Within ωB97M-V/SMD//B3LYP-D4 with no outer waters, the aqueous ligand substitution [AlF3(H2O)3] + F⁻ → [AlF4(H2O)2]⁻ + H2O (remark: this method missed its lab check; the method's mean absolute error on like measurements is 8.1 log units) is found to have a log10 K_assoc at T = 25 °C of 15.7 and a standard reaction Gibbs energy at 25 °C of -89.8 kJ mol⁻¹.

the complexation equilibrium [Co(H2O)6]²⁺ + H2PO4⁻ ⇌ [Co(H2PO4)(H2O)5]⁺ + H2O in water (ligand, in any protonation state: phosphate) was studied in LC-ωPBE-D3(BJ)/SMD//B3LYP-D4 with no outer waters (remark: the same calculation in ωB97M-V/SMD missed its lab check; the method's mean absolute error on like measurements is 8.8 log units), where its log10 K_assoc at T = 25 °C equals 5.0.

the complexation reaction [In(H2O)6]³⁺ + C2O4²⁻ = [In(C2O4)(H2O)4]⁺ + 2 H2O in water (ligand, in any protonation state: oxalate) was studied in PBE0-D3(BJ)/SMD//B3LYP-D4 with 12 explicit outer waters (remark: the same calculation in ωB97M-V/SMD missed its lab check; the method's mean absolute error on like measurements is 2.2 log units), where its log10 K_assoc at T = 25 °C equals 11.8.

Within r2SCAN-D4/SMD//B3LYP-D4 with no outer waters, the aqueous equilibrium [Sc(H2O)7]³⁺ + NH3 ⇌ [Sc(NH3)(H2O)7]³⁺ (remark: the same calculation in ωB97M-V/SMD missed its lab check; the method's mean absolute error on like measurements is 8.8 log units) is found to have a log10 K_assoc at T = 25 °C of 2.2.

the reaction of [Cu(H2O)4]⁺ with C3H3N2⁻ in water yielding dissolved [Cu(C3H4N2)(OH)] plus 3 H2O (ligand, in any protonation state: imidazole) was studied in PBE0-D3(BJ)/SMD//B3LYP-D4 with 12 explicit outer waters (remark: the same calculation in ωB97M-V/SMD missed its lab check; the method's mean absolute error on like measurements is 2.2 log units), where its log10 K_assoc at T = 25 °C equals 13.2.

Within ωB97M-V/SMD//B3LYP-D4 with 12 explicit outer waters plus a DLPNO-CCSD(T) correction found without them, the ligand-exchange equilibrium [Al(H2O)6]³⁺ + C6H4NO2⁻ ⇄ [Al(C6H4NO2)(H2O)4]²⁺ + 2 H2O in aqueous medium (ligand, in any protonation state: picolinate) (remark: the same calculation in ωB97M-V/SMD missed its lab check; the method's mean absolute error on like measurements is 2.3 log units) is found to have a log10 K_assoc at T = 25 °C of 7.0.

Within PBE0-D3(BJ)/SMD//B3LYP-D4 with 12 explicit outer waters, [Fe(NH3)2(H2O)4]²⁺(aq) + NH3(aq) ⇌ [Fe(NH3)3(H2O)3]²⁺(aq) + H2O (remark: the same calculation in ωB97M-V/SMD missed its lab check; the method's mean absolute error on like measurements is 2.2 log units) is found to have a log10 K_assoc at T = 25 °C of 3.5.

the aqueous equilibrium [Sc(H2O)7]³⁺ + NH2OH ⇌ [Sc(NH2OH)(H2O)6]³⁺ + H2O (ligand, in any protonation state: hydroxylamine) was studied in ωB97M-V/SMD//B3LYP-D4 with no outer waters (remark: this method missed its lab check; the method's mean absolute error on like measurements is 8.1 log units), where its log10 K_assoc at T = 25 °C equals 4.2 and its standard reaction Gibbs energy at 25 °C equals -24.1 kJ mol⁻¹.